Simulation summary

Within SOGGA11, CuTa5 in C2/m, #12 (in the Mo5Cu lattice) is found to have a DOS within ~0.2 eV of E_F of 0.832 states/eV per atom.
Within r²SCAN, Cu4B4TeSSe6 in P1, #1 is found to have an average electron effective mass of 0.40 m₀.